DFT results

crystal	space group	case	functional	result
Zn$_3$Sn$_2$O$_7$	Cmc2$_1$	-	DFT (r2SCAN)	position of the strongest infrared absorption band 429 1/cm; intensity of the strongest IR band 1613 km/mol; combined IR intensity of all vibrational modes 7815 km/mol; highest longitudinal-optic (LO) polar mode frequency 710 1/cm
ordered Mg$_{0.25}$Hg$_{0.5}$Cd$_{0.25}$Se	I$\bar{4}$2m	-	r²SCAN+rVV10	highest lattice vibrational frequency 294 1/cm; highest longitudinal-optic mode frequency at the Brillouin zone centre 294 1/cm; phonon band centre 130 1/cm; Debye temperature θ$_D$ from the average phonon frequency 249 K; width of the largest phonon bandgap 87 1/cm; zero-point vibrational energy (ZPVE) 24.1 meV per atom
alpha-potassium hydrogen difluoride	-	CB electrons	HSE06 + SOC	Seebeck coefficient (1e+18 cm⁻³ doping, 900 K) -563 uV/K; Seebeck coefficient (1e+19 cm⁻³ doping, 900 K) -366 uV/K; Seebeck coefficient (1e+20 cm⁻³ doping, 900 K) -180 uV/K
LiCaSb	Pnma	hole carriers	HSE06 + SOC	Seebeck coefficient (1e+18 cm⁻³ doping, 600 K) 443 uV/K; Seebeck coefficient (1e+19 cm⁻³ doping, 600 K) 254 uV/K; Seebeck coefficient (1e+20 cm⁻³ doping, 600 K) 116 uV/K
barium hexafluorostannate	R$\bar{3}$	-	hybrid DFT (HSE06)	high-frequency dielectric constant ε$_∞$ 2.26; RI 1.50; refractive index anisotropy (Δn) 0.028; sub-gap reflectivity R 0.041; clamped-ion polarisability 8.28 Å³ per formula unit
SrMgSe$_2$	R$\bar{3}$m	at 600 K	r²SCAN+rVV10	median mean free path of heat-carrying phonons 5.0 nm; κ-weighted median phonon speed 2.2 km s⁻¹; median phonon scattering time for heat-carrying modes 2.3 ps
ordered BeSn$_{0.5}$Si$_{0.5}$P$_2$	I$\bar{4}$	CB electrons	r²SCAN + SOC	Seebeck coefficient (1e+18 cm⁻³ doping, 600 K) -484 uV/K; Seebeck coefficient (1e+19 cm⁻³ doping, 600 K) -292 uV/K; Seebeck coefficient (1e+20 cm⁻³ doping, 600 K) -146 uV/K; Seebeck coefficient (1e+21 cm⁻³ doping, 600 K) -82 uV/K
Na2YbGeO4	I-42m	at 300 K	DFT (r2SCAN)	frequency at 50% cumulative lattice thermal conductivity for 100 nm grains 65 1/cm; frequency at 90% cumulative lattice thermal conductivity for 100 nm grains 185 1/cm
ZnHfO$_3$	R$\bar{3}$c	hole carriers	HSE06 + SOC	Seebeck coefficient (1e+18 cm⁻³ doping, 900 K) 825 uV/K; Seebeck coefficient (1e+19 cm⁻³ doping, 900 K) 627 uV/K; Seebeck coefficient (1e+20 cm⁻³ doping, 900 K) 430 uV/K; Seebeck coefficient (1e+21 cm⁻³ doping, 900 K) 244 uV/K
double perovskite Ba2ScTaO6	Fm-3m	at 600 K	DFT (r2SCAN)	median mean free path of heat-carrying phonons 10 nm; κ-weighted median phonon speed 3.2 km s⁻¹; median phonon scattering time for heat-carrying modes 4.1 ps
BiInO3	Pnma	holes	HSE06 + SOC	maximum power factor per unit relaxation time (PF/τ) at 300 K 11 ×10¹⁰ W/(m K² s); maximum power factor per unit relaxation time (PF/τ) at 600 K 25 ×10¹⁰ W/(m K² s); maximum power factor per unit relaxation time (PF/τ) at 900 K 31 ×10¹⁰ W/(m K² s)
CdSnSbP	I2$_1$2$_1$2$_1$	at 600 K	r²SCAN+rVV10	a-axis phonon thermal conductivity κ$_{ph}$ 2.3 W m-1 K-1; κ$_{ph}$ ∥ b 2.8 W m-1 K-1; c-axis phonon thermal conductivity k$_{ph}$ 2.2 W m-1 K-1